{"formula": "gas-phase reaction [Lu(OtBu)3]2 → 2 Lu(OtBu)3", "xc": "a collision-limit estimate on r2SCAN-D4//PBE0-D3(BJ)", "remark": "not checked against measurements", "log10 of an upper bound on the high-pressure rate constant in s⁻¹ (200 °C)": -12.7, "log10 of an upper bound on the high-pressure rate constant in s⁻¹ (300 °C)": -6.3, "log10 of an upper bound on the high-pressure rate constant in s⁻¹ (400 °C)": -1.8}
{"formula": "gas-phase reaction BMe2(NHMe) → BMe2 + NHMe", "xc": "a collision-limit estimate on PBE0-D3(BJ)", "remark": "not checked against measurements", "log10 of an upper bound on the high-pressure rate constant in s⁻¹ (200 °C)": -38.3, "log10 of an upper bound on the high-pressure rate constant in s⁻¹ (300 °C)": -28.2, "log10 of an upper bound on the high-pressure rate constant in s⁻¹ (400 °C)": -21.0}
{"formula": "gas-phase reaction ZnH(NiPr2) → ZnH + NiPr2", "xc": "a collision-limit estimate on PBE0-D3(BJ)", "remark": "not checked against measurements", "log10 of an upper bound on the high-pressure rate constant in s⁻¹ (200 °C)": -13.3, "log10 of an upper bound on the high-pressure rate constant in s⁻¹ (300 °C)": -7.8, "log10 of an upper bound on the high-pressure rate constant in s⁻¹ (400 °C)": -4.0}
{"formula": "gas-phase reaction MoCp(CO)2(NO) → Mo(CO)2(NO) + Cp", "xc": "a collision-limit estimate on ωB97M-V//PBE0-D3(BJ)", "remark": "not checked against measurements; unsure, as CCSD(T) disagrees", "log10 of an upper bound on the high-pressure rate constant in s⁻¹ (200 °C)": -34.3, "log10 of an upper bound on the high-pressure rate constant in s⁻¹ (300 °C)": -24.7, "log10 of an upper bound on the high-pressure rate constant in s⁻¹ (400 °C)": -17.9}
{"formula": "gas-phase reaction HfCl → Hf + Cl", "xc": "a collision-limit estimate on PBE0-D3(BJ)", "remark": "not checked against measurements; spin-orbit coupling is treated only roughly", "log10 of an upper bound on the high-pressure rate constant in s⁻¹ (200 °C)": -36.8, "log10 of an upper bound on the high-pressure rate constant in s⁻¹ (300 °C)": -27.8, "log10 of an upper bound on the high-pressure rate constant in s⁻¹ (400 °C)": -21.5}
{"formula": "gas-phase reaction Sn(OH)2 → Sn(OH) + OH", "xc": "a collision-limit estimate on CCSD(T)//PBE0-D3(BJ)", "remark": "not checked against measurements", "log10 of an upper bound on the high-pressure rate constant in s⁻¹ (200 °C)": -26.6, "log10 of an upper bound on the high-pressure rate constant in s⁻¹ (300 °C)": -18.9, "log10 of an upper bound on the high-pressure rate constant in s⁻¹ (400 °C)": -13.6}
{"formula": "gas-phase reaction HfCl3(OSiH3) → HfCl2(OSiH3) + Cl", "xc": "a collision-limit estimate on ωB97M-V//PBE0-D3(BJ)", "remark": "not checked against measurements", "log10 of an upper bound on the high-pressure rate constant in s⁻¹ (200 °C)": -38.3, "log10 of an upper bound on the high-pressure rate constant in s⁻¹ (300 °C)": -28.5, "log10 of an upper bound on the high-pressure rate constant in s⁻¹ (400 °C)": -21.6}
{"formula": "gas-phase reaction GaMe(NH2)2 → GaMe(NH2) + NH2", "xc": "a collision-limit estimate on CCSD(T)//PBE0-D3(BJ)", "remark": "not checked against measurements; a structure keeps a stray imaginary mode", "log10 of an upper bound on the high-pressure rate constant in s⁻¹ (200 °C)": -24.4, "log10 of an upper bound on the high-pressure rate constant in s⁻¹ (300 °C)": -17.1, "log10 of an upper bound on the high-pressure rate constant in s⁻¹ (400 °C)": -11.9}
{"formula": "gas-phase reaction Ru(cod)(CO)3 → Ru(cod)(CO)2 + CO", "case": "cod: 1,5-cyclooctadiene", "xc": "a collision-limit estimate on r2SCAN-D4//PBE0-D3(BJ)", "remark": "not checked against measurements", "log10 of an upper bound on the high-pressure rate constant in s⁻¹ (200 °C)": 1.4, "log10 of an upper bound on the high-pressure rate constant in s⁻¹ (300 °C)": 4.3, "log10 of an upper bound on the high-pressure rate constant in s⁻¹ (400 °C)": 6.3}
{"formula": "gas-phase reaction NiCl2 → NiCl + Cl", "xc": "a collision-limit estimate on r2SCAN-D4//PBE0-D3(BJ)", "remark": "not checked against measurements", "log10 of an upper bound on the high-pressure rate constant in s⁻¹ (200 °C)": -29.0, "log10 of an upper bound on the high-pressure rate constant in s⁻¹ (300 °C)": -21.0, "log10 of an upper bound on the high-pressure rate constant in s⁻¹ (400 °C)": -15.5}
{"formula": "the gas-phase reaction Ga(NEt2)3 → Ga(NEt2)2 + NEt2", "xc": "a collision-limit estimate on r2SCAN-D4//PBE0-D3(BJ)", "remark": "not checked against measurements", "log10 of an upper bound on the high-pressure rate constant in s⁻¹ (200 °C)": -9.2, "log10 of an upper bound on the high-pressure rate constant in s⁻¹ (300 °C)": -4.0, "log10 of an upper bound on the high-pressure rate constant in s⁻¹ (400 °C)": -0.4}
{"formula": "gas-phase reaction Co(dmp)3 → Co(dmp)2 + dmp", "case": "dmp: 3-dimethylaminopropyl", "xc": "a collision-limit estimate on ωB97M(2)//PBE0-D3(BJ)", "remark": "not checked against measurements; far from the other functionals; a ground state's spin is unsure", "log10 of an upper bound on the high-pressure rate constant in s⁻¹ (200 °C)": 0.6, "log10 of an upper bound on the high-pressure rate constant in s⁻¹ (300 °C)": 4.4, "log10 of an upper bound on the high-pressure rate constant in s⁻¹ (400 °C)": 7.1}